α-AlF3(01-12) at its fivefold-coordinated site, reaction AlI2* + F* + SiI4(g) → AlI3* + SiFI3(g) at a top Al atom (originally bonded to 5 F), 1.92 nm^2 surface supercell
functional: RPBE//r²SCAN+rVV10
remark: not checked against measurements; a state may be metastable
ligand-uptake reaction energy: 0.11 eV

ZnF2(110), reaction Zn(OCH3)* + F* + CH3OH(g) → Zn(OCH3)2* + HF(g) at a top Zn atom (originally bonded to 5 F), 1.65 nm^2 surface supercell
functional: RPBE//r²SCAN+rVV10
remark: not checked against measurements
ligand-uptake reaction energy: 0.48 eV

β-ZrF4(100) plus one ZrF4 formula unit, reaction Zr(PMe3)* + PMe3(g) → Zr(PMe3)2* at the added Zr atom (originally bonded to 6 F), 1.54 nm^2 surface supercell
functional: rev-vdW-DF2//r²SCAN+rVV10
remark: not checked against measurements; a state may be metastable
ligand-uptake reaction energy: -1.08 eV

amorphous HfF4, reaction Hf(acac)* + F* + Hacac(g) → Hf(acac)2* + HF(g) at a top Hf atom (originally bonded to 6 F), 1.39 nm^2 surface supercell
functional: HSE06-D3(BJ)//r²SCAN+rVV10
remark: not checked against measurements; a state may be metastable; one site of one small amorphous model
ligand-uptake reaction energy: -0.22 eV